Computed values

According to r2SCAN+rVV10, a C atom (in C6H19AlN3; bonded to 3 H and N; C-N 1.44 Å; one of 4 alike) of reacted Al(NMe2)3 (turned into C6H19AlN3 (with H from the slab, on O)) on (101) face of alpha-cristobalite SiO2 carrying 4.9 hydroxyls per square nanometre as single silanols (coverage 0.61 per nm²) (remark: other products may be lower) has a shortest C-H bond distance of 1.09 angstrom, a longest C-H bond distance of 1.10 angstrom and a Δz above the uppermost heavy atom of the adsorbate-free surface of 4.1 angstrom.